{"formula": "amorphous InGaZnO4 of low density (4.75 g/cm³)", "case": "O atom (bonded to 2 In and 1 Zn; 2.99 Å from the defect) at an O vacancy holding one H (charge -1; as H on metal; the missing O was bonded to 2 In and 1 Ga; nearest metals Ga at 1.8 Å, In at 2.2 Å, Zn at 2.7 Å, Ga at 3.0 Å and In at 3.2 Å)", "xc": "HSE06 on r2SCAN geometries", "remark": "such values missed their lab check; a learned potential made the glass; it may ionize in a larger cell; metals trap two of the electrons, and in HSE06 such forms are almost never as stable as charge +1", "C_Q(¹⁷O) [MHz]": 5.69}
{"formula": "amorphous phase of In-Ga-Zn-O with 2:1:2 cation stoichiometry", "case": "O atom (bonded to 3 In and 1 Zn; 2.94 Å from the defect) at interstitial H (charge -1; as a hydroxyl; nearest metals Zn at 2.3 Å, Zn at 2.4 Å, In at 2.5 Å, In at 2.7 Å and In at 3.3 Å)", "xc": "LAK on r2SCAN geometries", "remark": "such values missed their lab check; a learned potential made the glass; metals trap two of the electrons, and in HSE06 such forms are almost never as stable as charge +1; includes a lasting rearrangement of the glass", "C_Q(¹⁷O) [MHz]": 1.51}
{"formula": "amorphous phase of In-Ga-Zn-O with 1:3:6 cation stoichiometry", "case": "O atom (bonded to 1 In, 1 Ga and 1 Zn; 1.69 Å from the defect) at interstitial H (charge -1; as a hydroxyl; nearest metals Ga at 2.3 Å, Zn at 2.4 Å, Zn at 2.7 Å, Zn at 2.8 Å and In at 3.0 Å)", "xc": "LAK on r2SCAN geometries", "remark": "such values missed their lab check; a learned potential made the glass; metals trap two of the electrons, and in HSE06 such forms are almost never as stable as charge +1", "C_Q(¹⁷O) [MHz]": 2.70}
{"formula": "amorphous phase of In-Ga-Zn-O with 1:3:2 cation stoichiometry", "case": "O atom (bonded to 2 In and 1 Ga at 1.86 to 2.20 Å), quenched sample no. 5, free of defects", "xc": "r2SCAN with semicore states", "remark": "such values missed their lab check; a learned potential made the glass", "C_Q(¹⁷O) [MHz]": -4.05}
{"formula": "amorphous oxide of In and Ga in the atomic ratio 3:1", "case": "O atom (bonded to 4 In; 3.79 Å from the defect) at an O vacancy holding one H (charge +1; as H on metal; the missing O was bonded to 3 In and 1 Ga; nearest metals In at 2.1 Å, In at 2.4 Å, In at 2.5 Å, Ga at 3.2 Å and Ga at 3.4 Å)", "xc": "LAK on r2SCAN geometries", "remark": "such values missed their lab check; a learned potential made the glass; includes a lasting rearrangement of the glass", "C_Q(¹⁷O) [MHz]": -2.61}
{"formula": "amorphous phase of In-Ga-Zn-O with 10:1:1 cation stoichiometry", "case": "O atom (bonded to 3 In and 1 Zn; 3.92 Å from the defect) at an O vacancy holding one H (charge +1; as H on metal; the missing O was bonded to 4 In; nearest metals In at 2.2 Å, In at 2.2 Å, In at 2.5 Å, In at 3.1 Å and Zn at 3.4 Å)", "xc": "r²SCAN", "remark": "such values missed their lab check; a learned potential made the glass", "C_Q(¹⁷O) [MHz]": -2.50, "asymmetry parameter η of the electric field gradient tensor": 0.71}
{"formula": "amorphous oxide of In and Zn in the atomic ratio 1:5", "case": "O atom (neighbours Zn at 1.99 Å (which has 4 O), In at 2.05 Å (5 O), In at 2.12 Å (5 O); 3.88 Å from the defect) at an O vacancy holding two H (charge 0; as two H on metals; the missing O was bonded to 1 In and 3 Zn; nearest metals Zn at 2.0 Å, Zn at 2.1 Å, In at 2.4 Å, Zn at 2.6 Å and Zn at 2.6 Å)", "xc": "LAK on r2SCAN geometries", "remark": "such values missed their lab check; a learned potential made the glass; the sign means little, as η is near 1", "C_Q(¹⁷O) [MHz]": -4.21, "asymmetry parameter η of the electric field gradient tensor": 0.94}
{"formula": "amorphous In-Ga-Zn oxide (In:Ga:Zn = 4:1:1)", "case": "O atom (bonded to 3 In and 1 Zn; 2.80 Å from the defect) at an O vacancy (charge +2; the missing O was bonded to 3 In and 1 Zn; nearest metals In at 2.3 Å, In at 2.4 Å, In at 2.4 Å, Zn at 2.7 Å and Ga at 3.6 Å)", "xc": "HSE06 on r2SCAN geometries", "remark": "such values missed their lab check; a learned potential made the glass; includes a lasting rearrangement of the glass", "C_Q(¹⁷O) [MHz]": -4.05}
{"formula": "amorphous phase of In-Ga-Zn-O with 3:1:1 cation stoichiometry", "case": "O atom (bonded to 3 In and 1 Zn; 3.36 Å from the defect) at interstitial H (charge -1; as H on metal; nearest metals In at 1.9 Å, In at 2.1 Å, In at 2.9 Å, In at 3.2 Å and In at 3.7 Å)", "xc": "HSE06 on r2SCAN geometries", "remark": "such values missed their lab check; a learned potential made the glass; usually not the lowest form at this charge; includes a lasting rearrangement of the glass", "C_Q(¹⁷O) [MHz]": -2.56}
{"formula": "amorphous In-Ga-Zn oxide (In:Ga:Zn = 1:1:4)", "case": "O atom (bonded to 1 Ga and 3 Zn; 3.41 Å from the defect) at interstitial H (charge +1; as a hydroxyl; nearest metals Zn at 2.3 Å, Ga at 2.4 Å, Ga at 2.7 Å, Zn at 2.8 Å and Zn at 3.2 Å)", "xc": "LAK on r2SCAN geometries", "remark": "such values missed their lab check; a learned potential made the glass; includes a lasting rearrangement of the glass", "C_Q(¹⁷O) [MHz]": -2.62}
{"formula": "amorphous oxide of In and Ga in the atomic ratio 1:1", "case": "O atom (bonded to 3 In and 1 Ga; 2.99 Å from the defect) at an O vacancy (charge +2; the missing O was bonded to 1 In and 2 Ga; nearest metals Ga at 1.8 Å, In at 2.3 Å, Ga at 2.7 Å, Ga at 2.8 Å and In at 3.2 Å)", "xc": "HSE06 on r2SCAN geometries", "remark": "such values missed their lab check; a learned potential made the glass; includes a lasting rearrangement of the glass", "C_Q(¹⁷O) [MHz]": 2.29}
{"formula": "amorphous phase of In-Ga-Zn-O with 4:2:3 cation stoichiometry", "case": "O atom (bonded to 2 In, 1 Ga and 1 Zn at 1.92 to 2.30 Å), quenched sample no. 2, free of defects", "xc": "LAK on r2SCAN geometries", "remark": "such values missed their lab check; a learned potential made the glass", "C_Q(¹⁷O) [MHz]": -2.53}